At the transition-state theory on HSE06-D3(BJ)//r²SCAN+rVV10 level, the reaction Si2H6(g) → SiH3* + SiH3* (dissociative adsorption; the two halves go to the two atoms of one dimer) at whichever two nearby dimer atoms give the lowest path (bare Si and bare Si) on clean Si(001)-2x1 (2.36 nm² surface cell) (remark: r2SCAN+rVV10 missed its lab check on barriers; a lower path may exist) shows a log10 of the rate of crossing the barrier in s⁻¹ (from the gas at 1 Torr, per free site, 400 °C) of 2.3, a log10 of the rate of crossing the barrier in s⁻¹ (from the gas at 1 Torr, per free site, 600 °C) of 2.3, a log10 of the rate of crossing the barrier in s⁻¹ (from the gas at 1 Torr, per free site, 800 °C) of 2.3, a log10 of the rate of crossing the barrier in s⁻¹ (from the gas at 1 Torr, per free site, 1000 °C) of 2.4, a log10 of the rate constant of crossing the barrier in s⁻¹ (from the adsorbed state, 400 °C) of 7.1 and a log10 of the rate constant of crossing the barrier in s⁻¹ (from the adsorbed state, 600 °C) of 8.3.
According to transition-state theory on RPBE//r²SCAN+rVV10, the reaction SiCl4(g) → SiCl3* + Cl* (dissociative adsorption) at neighbouring atoms of two dimers in one row (bare Ge and bare Ge) on otherwise H-covered Si(001)-2×1 (2.36 nm² cell) (remark: r2SCAN+rVV10 missed its lab check on barriers; a barrierless path may exist) has a log10 of the rate of crossing the barrier in s⁻¹ (from the gas at 1 Torr, per free site, 400 °C) of -3.9, a log10 of the rate of crossing the barrier in s⁻¹ (from the gas at 1 Torr, per free site, 600 °C) of -2.5, a log10 of the rate of crossing the barrier in s⁻¹ (from the gas at 1 Torr, per free site, 800 °C) of -1.6 and a log10 of the rate of crossing the barrier in s⁻¹ (from the gas at 1 Torr, per free site, 1000 °C) of -1.0.
According to transition-state theory on rev-vdW-DF2//r²SCAN+rVV10, the reaction N-H* + TiCl4 → N-TiCl3* + HCl (first ligand exchange) on TiN(111), with a full layer of NH in the places of the next N (0.93 nm² surface cell) (remark: r2SCAN+rVV10 missed its lab check on barriers; a higher saddle may lie on the way; a lower path may exist) has a log10 of the rate of crossing the barrier in s⁻¹ (from the gas at 1 Torr, per free site, 200 °C) of 3.1, a log10 of the rate of crossing the barrier in s⁻¹ (from the gas at 1 Torr, per free site, 300 °C) of 2.7, a log10 of the rate of crossing the barrier in s⁻¹ (from the gas at 1 Torr, per free site, 400 °C) of 2.5, a log10 of the rate constant of crossing the barrier in s⁻¹ (from the adsorbed state, 100 °C) of 2.8, a log10 of the rate constant of crossing the barrier in s⁻¹ (from the adsorbed state, 200 °C) of 4.5 and a log10 of the rate constant of crossing the barrier in s⁻¹ (from the adsorbed state, 300 °C) of 5.7.
According to transition-state theory on RPBE//r²SCAN+rVV10, the etch step (*O)3Si(CH3) + HF(g) → (*O)3SiF + CH4(g) (HF replacing CH3) on amorphous SiO2 with 4.1 Si-CH3 per nm² (at the Si that starts bonded to O at 1.61, O at 1.64, O at 1.66 and C at 1.84 Å, whose 1.84 Å bond breaks, 1.45 nm² cell) (remark: r2SCAN+rVV10 missed its lab check on barriers; may include the release of crowding strain; one patch of a glass that a learned potential made; one site of one small amorphous model) has a log10 of the rate of crossing the barrier in s⁻¹ (from the gas at 1 Torr, per free site, 25 °C) of -28.3, a log10 of the rate of crossing the barrier in s⁻¹ (from the gas at 1 Torr, per free site, 250 °C) of -15.1, a log10 of the rate of crossing the barrier in s⁻¹ (from the gas at 1 Torr, per free site, 600 °C) of -8.0, a log10 of the rate constant of crossing the barrier in s⁻¹ (from the adsorbed state, 25 °C) of -22.1 and a log10 of the rate constant of crossing the barrier in s⁻¹ (from the adsorbed state, 250 °C) of -7.7.
At the transition-state theory on RPBE//r²SCAN+rVV10 level, the reaction AsH3(g) → AsH2* + H* (dissociative adsorption) at the two atoms of one dimer (bare Ge and bare Ge) on clean strained-Ge (001) surface (2×1, +1.5% in-plane strain) (2.64 nm² surface cell) (remark: r2SCAN+rVV10 missed its lab check on barriers) shows a log10 of the rate of crossing the barrier in s⁻¹ (from the gas at 1 Torr, per free site, 300 °C) of -2.2, a log10 of the rate of crossing the barrier in s⁻¹ (from the gas at 1 Torr, per free site, 400 °C) of -1.5 and a log10 of the rate of crossing the barrier in s⁻¹ (from the gas at 1 Torr, per free site, 500 °C) of -1.0.
At the transition-state theory on r²SCAN+rVV10 level, the reaction H(g) + H* → H2(g) (abstraction by a radical) at a surface N adatom on GaN(0001)-2×2, N adatom structure, H-covered (1.05 nm² surface cell) (remark: this method missed its lab check on barriers) shows a log10 of the rate of crossing the barrier in s⁻¹ (from the gas at 1 Torr, per free site, 700 °C) of 4.5, a log10 of the rate of crossing the barrier in s⁻¹ (from the gas at 1 Torr, per free site, 900 °C) of 4.7 and a log10 of the rate of crossing the barrier in s⁻¹ (from the gas at 1 Torr, per free site, 1100 °C) of 4.9.
According to transition-state theory on rev-vdW-DF2//r²SCAN+rVV10, the reaction SiH2Cl2(g) → SiH2Cl* + Cl* (dissociative adsorption) at the two atoms of one dimer (bare Si and bare Si) on otherwise H-covered Si(001)-2×1, with one Sn atom in the nearest like top site that isn't bonded to the site (2.36 nm² cell) (remark: r2SCAN+rVV10 missed its lab check on barriers) has a log10 of the rate of crossing the barrier in s⁻¹ (from the gas at 1 Torr, per free site, 400 °C) of 3.0, a log10 of the rate of crossing the barrier in s⁻¹ (from the gas at 1 Torr, per free site, 600 °C) of 2.6, a log10 of the rate of crossing the barrier in s⁻¹ (from the gas at 1 Torr, per free site, 800 °C) of 2.5, a log10 of the rate of crossing the barrier in s⁻¹ (from the gas at 1 Torr, per free site, 1000 °C) of 2.4, a log10 of the rate constant of crossing the barrier in s⁻¹ (from the adsorbed state, 400 °C) of 11.3 and a log10 of the rate constant of crossing the barrier in s⁻¹ (from the adsorbed state, 600 °C) of 11.4.
At the transition-state theory on HSE06-D3(BJ)//r²SCAN+rVV10 level, the ligand transfer O* + COCl2 → O-COCl* + Cl*, which hands Cl to a top Al atom (originally bonded to 3 O) on clean (0001)-oriented α-Al2O3 slab (1.37 nm² surface cell) (remark: not checked against measurements; the barrier may be largely the molecule's release from another site) shows a log10 of the rate of crossing the barrier in s⁻¹ (from the gas at 1 Torr, per free site, 150 °C) of 2.8, a log10 of the rate of crossing the barrier in s⁻¹ (from the gas at 1 Torr, per free site, 250 °C) of 2.5, a log10 of the rate of crossing the barrier in s⁻¹ (from the gas at 1 Torr, per free site, 350 °C) of 2.3, a log10 of the rate constant of crossing the barrier in s⁻¹ (from the adsorbed state, 150 °C) of 3.0, a log10 of the rate constant of crossing the barrier in s⁻¹ (from the adsorbed state, 250 °C) of 4.8 and a log10 of the rate constant of crossing the barrier in s⁻¹ (from the adsorbed state, 350 °C) of 6.1.
At the transition-state theory on rev-vdW-DF2//r²SCAN+rVV10 level, the reaction Si2H6(g) → SiH3* + SiH3* (dissociative adsorption) at the two atoms of one dimer (bare Ge and bare Ge) on Si0.75Ge0.25(001) 2×1 surface with spectator H adatoms away from the reaction site, its in-plane lattice fixed to that of Si (−1.0% strain) (2.36 nm² surface cell) (remark: r2SCAN+rVV10 missed its lab check on barriers; one random arrangement of the alloy) shows a log10 of the rate of crossing the barrier in s⁻¹ (from the gas at 1 Torr, per free site, 400 °C) of 1.0, a log10 of the rate of crossing the barrier in s⁻¹ (from the gas at 1 Torr, per free site, 600 °C) of 1.2, a log10 of the rate of crossing the barrier in s⁻¹ (from the gas at 1 Torr, per free site, 800 °C) of 1.3, a log10 of the rate of crossing the barrier in s⁻¹ (from the gas at 1 Torr, per free site, 1000 °C) of 1.5, a log10 of the rate constant of crossing the barrier in s⁻¹ (from the adsorbed state, 400 °C) of 8.8 and a log10 of the rate constant of crossing the barrier in s⁻¹ (from the adsorbed state, 600 °C) of 9.4.
At the transition-state theory on rev-vdW-DF2//r²SCAN+rVV10 level, the reaction N-H* + SiH2Cl2 → N-SiH2Cl* + HCl (first ligand exchange) on AlN(10-10), with one NH2 on each top Al and one H on each top N (0.93 nm² cell) (remark: r2SCAN+rVV10 missed its lab check on barriers; a barrierless path may exist; a higher saddle may lie on the way; the saddle may be that of another motion) shows a log10 of the rate of crossing the barrier in s⁻¹ (from the gas at 1 Torr, per free site, 100 °C) of -5.3, a log10 of the rate of crossing the barrier in s⁻¹ (from the gas at 1 Torr, per free site, 200 °C) of -4.0, a log10 of the rate of crossing the barrier in s⁻¹ (from the gas at 1 Torr, per free site, 300 °C) of -3.1, a log10 of the rate of crossing the barrier in s⁻¹ (from the gas at 1 Torr, per free site, 400 °C) of -2.5, a log10 of the rate constant of crossing the barrier in s⁻¹ (from the adsorbed state, 100 °C) of -2.3 and a log10 of the rate constant of crossing the barrier in s⁻¹ (from the adsorbed state, 200 °C) of 1.1.
According to transition-state theory on rev-vdW-DF2//r²SCAN+rVV10, the ligand transfer F* + BCl3 → Cl* + BFCl2, which hands Cl to a top Sn atom (originally bonded to 6 F) on SnF4(001) (1.65 nm² cell) (remark: r2SCAN+rVV10 missed its lab check on barriers) has a log10 of the rate of crossing the barrier in s⁻¹ (from the gas at 1 Torr, per free site, 150 °C) of -4.2, a log10 of the rate of crossing the barrier in s⁻¹ (from the gas at 1 Torr, per free site, 250 °C) of -3.3, a log10 of the rate of crossing the barrier in s⁻¹ (from the gas at 1 Torr, per free site, 350 °C) of -2.6, a log10 of the rate constant of crossing the barrier in s⁻¹ (from the adsorbed state, 150 °C) of 4.9, a log10 of the rate constant of crossing the barrier in s⁻¹ (from the adsorbed state, 250 °C) of 6.1 and a log10 of the rate constant of crossing the barrier in s⁻¹ (from the adsorbed state, 350 °C) of 7.0.
According to transition-state theory on rev-vdW-DF2//r²SCAN+rVV10, the etch step CF3I(g) → CF3 (on 1 O and 1 Ti) + I (on 1 Ti) (CF3I breaking its C-I bond) on TiO2 termination of the clean tetragonal SrTiO3(001) surface (1.21 nm² surface cell) (remark: not checked against measurements) has a log10 of the rate of crossing the barrier in s⁻¹ (from the gas at 1 Torr, per free site, 25 °C) of -24.3, a log10 of the rate of crossing the barrier in s⁻¹ (from the gas at 1 Torr, per free site, 250 °C) of -13.5, a log10 of the rate of crossing the barrier in s⁻¹ (from the gas at 1 Torr, per free site, 600 °C) of -7.5, a log10 of the rate constant of crossing the barrier in s⁻¹ (from the adsorbed state, 25 °C) of -19.1, a log10 of the rate constant of crossing the barrier in s⁻¹ (from the adsorbed state, 250 °C) of -5.6 and a log10 of the rate constant of crossing the barrier in s⁻¹ (from the adsorbed state, 600 °C) of 1.6.